First-principles data

At the r2SCAN level, rhombohedral copper disulfide (space group R-3m, rhombohedral) shows a field gradient Vzz (Cu) of -0.75 ×10²¹ V/m², a field gradient's asymmetry (Cu) of 0.00, a quadrupole coupling size (Cu) of 3.97 MHz, a highest NQR line (Cu) of 1.99 MHz, a field gradient Vzz (S) of 17.9 ×10²¹ V/m² and a field gradient's asymmetry (S) of 0.00. At the r2SCAN + SOC level, monoclinic C13H13ClN2O2 (space group P21, monoclinic) shows a valence spin splitting of 0.00 meV and a conduction spin splitting of 0.00 meV. According to r2SCAN, monoclinic CaIn2Si2O8 (space group P21/c, monoclinic) has a field gradient Vzz (Ca) of 3.04 ×10²¹ V/m², a field gradient's asymmetry (Ca) of 0.96, a quadrupole coupling size (Ca) of 3.00 MHz, a highest NQR line (Ca) of 0.579 MHz, a field gradient Vzz (In) of -5.02 ×10²¹ V/m² and a field gradient's asymmetry (In) of 0.64. At the r2SCAN level, hexagonal Sc4InSiN2 (space group P-6m2, hexagonal) shows a width of hyperbolic range of 0.31 eV and a mean interband ε2 from 800 to 2500 nm of 25. At the r2SCAN level, orthorhombic La4As3O4 (space group Amm2, orthorhombic) shows a reflectance (450 nm) of 27 %, a reflectance (550 nm) of 23 %, a reflectance (633 nm) of 25 % and a reflectance (650 nm) of 25 %. According to r2SCAN+rVV10, monoclinic Ag5GeTe6 (space group C2/m, monoclinic) has a band centre from the Fermi level (filled shells, Te 5s) of -11.37 eV, an electrons per atom (filled shells, Te 5p) of 4.4 and a band centre from the Fermi level (filled shells, Te 5p) of -2.91 eV. At the r2SCAN level, CaZn3F8 (space group Cm) shows a calculated least direct gap of 5.36 eV. According to r2SCAN+rVV10, trigonal La2N (space group P-3m1, trigonal) has a volume of 25.9 Å³ per atom. At the r2SCAN level, hexagonal Y3IrAu2In3 (space group P-62m, hexagonal) shows a states at the Fermi level of 0.60 per eV per atom. At the r2SCAN level, tetragonal PtAlCrO6 (space group P42nm, tetragonal) shows a magnetisation of 0.13 T and a spin polarisation at Fermi level of 100 %. At the r2SCAN+U level, monoclinic Na3CrSiO4(CO3) (space group P21/m, monoclinic) shows a volume of 11.4 Å³ per atom. According to r2SCAN, U2Ni2Sn (space group P4/mbm) has a sizes of spin moments (with spin-orbit coupling, U) of 1.82 μB. At the r2SCAN level, orthorhombic CaMg3Ga2 (space group Immm, orthorhombic) shows an absorption of a small sphere in water (400 to 700 nm) of 12 μm²/μm³ and an absorption of a small sphere in water (700 to 1350 nm) of 4.1 μm²/μm³. According to r2SCAN, rhombohedral ScZrMnNi3 (space group R3m, rhombohedral) has a quadrupole coupling size (Zr) of 7.79 MHz, a highest NQR line (Zr) of 2.34 MHz, a field gradient Vzz (Mn) of -3.37 ×10²¹ V/m², a field gradient's asymmetry (Mn) of 0.00, a quadrupole coupling size (Mn) of 26.9 MHz and a highest NQR line (Mn) of 8.08 MHz. At the r2SCAN+rVV10 level, triclinic Ba4Ge2Te5Se3 (space group P1, triclinic) shows an electron density of states mass of 1.6 m_e, an effective density of conduction states at 300 K of 5.2e+19 per cm³, a distance to the next conduction band of 0.29 eV, a hole mass of 0.54 m_e, a hole density of states mass of 0.75 m_e and an effective density of valence states at 300 K of 1.6e+19 per cm³. At the r2SCAN level, tetragonal BaAgInSn2 (space group I-4m2, tetragonal) shows a permittivity at 633 nm (ε1) of 6.1 and a permittivity at 633 nm (ε2) of 27.